First-principles data

At the r2SCAN level, monoclinic BiCd2Ag3O6 [C2/m] shows a N(E) within ~0.4 eV of EF of 0.191 states/eV per atom.
According to WC, tetragonal Ni2IrNb3 [P4/mmm] has a N(E) within ~0.4 eV of EF of 0.946 states/eV per atom.
According to PBEsol, tetragonal PbSnHf4As6 [I-42m] (fixed Hf4PbGeAs6 cell) has a N(E) within ~0.4 eV of EF of 0.377 states/eV per atom.
At the PBEsol level, monoclinic NbHfSi4C6 [Cm] shows a N(E) within ~0.4 eV of EF of 0.298 states/eV per atom.
At the AM05 level, rhombohedral ordered Zr0.5Ti1.5Mo3Cr [R3m] (fixed Hf3ZrMo6Cr2 cell) shows a N(E) within ~0.4 eV of EF of 0.762 states/eV per atom.
At the r2SCAN level, tetragonal Ti2NbZrGe2 [I4mm] shows a N(E) within ~0.4 eV of EF of 0.731 states/eV per atom, a maximum zone-centre vibrational frequency of the computational cell of 351.1 1/cm and an E_mix (ref. NbTiGe and ZrTiGe, both I4/mmm) of -4.762 meV atom⁻¹.
At the HSE06 level, orthorhombic Pt3Ta [Fmmm] shows a N(E) within ~0.4 eV of EF of 0.283 states/eV per atom.
According to PBEsol+SOC, trigonal Sn3V2S7Se3 [P3m1] has a N(E) within ~0.4 eV of EF of 0.394 states/eV per atom, a largest on-site spin moment of 1.256 μ_B and a maximum absolute site-resolved orbital moment m_orb of 0.022 μ_B.
According to vdW-DF2, monoclinic ordered BaSn0.5Ge0.5 [C2] has a N(E) within ~0.4 eV of EF of 0.473 states/eV per atom.
At the PBEsol+SOC level, trigonal Pt2CoMn9 [P-3m1] (remark: not the ground state) shows a N(E) within ~0.4 eV of EF of 1.247 states/eV per atom, a largest on-site spin moment of 1.083 μ_B and a maximum absolute site-resolved orbital moment m_orb of 0.016 μ_B.
According to PBEsol, monoclinic In3ZrHf2Mg6 [C2/m] (at a pressure of 6 GPa) has a N(E) within ~0.4 eV of EF of 0.423 states/eV per atom.
At the BEEF-vdW level, tetragonal ZrTa2C3 [P4/nmm] shows a N(E) within ~0.4 eV of EF of 0.290 states/eV per atom.
According to LAK, WSi2 [Fddd] has a N(E) within ~0.4 eV of EF of 0.268 states/eV per atom.
At the r2SCAN+rVV10 level, trigonal Zr3SnSTe7 [P3m1] (biaxial ε∥ = -2.4%, (0001) plane) shows a N(E) within ~0.4 eV of EF of 0.300 states/eV per atom, an energy relative to the unstrained structure of 11.85 meV atom⁻¹ and a direction-averaged in-plane stress σip (positive for tension) of -2.535 GPa.
At the LDA+SOC level, orthorhombic MoTi3 [Imma] shows a N(E) within ~0.4 eV of EF of 1.434 states/eV per atom.
At the mBEEF level, cubic Pd4InCa3 [Im-3m] shows a N(E) within ~0.4 eV of EF of 0.360 states/eV per atom and an E_mix (ref. CaPd and InPd, both Pm-3m) of -18.77 meV atom⁻¹.